MnNiGe (P63/mmc): calculated and measured properties

Lattice constant a. Calculations give 4.01 Å with PBEsol. In the lab it is 4.06 Å (NiAs type) and 4.066 Å (Ni2In type).

Lattice constant c. Calculations give 5.162 Å with PBEsol. Experiment gives 5.391 Å (MnGeNi type, hexagonal) and 5.392 Å (Ni2In type).